DFT-LDA predicts that P$_{\mathrm{S}}$ (site 4 of 4) in SnPb$_{2}$S$_{2}$Se [Pm, monoclinic] (1 in 8) has a calculated energy gap between occupied and unoccupied states of 0.000 eV.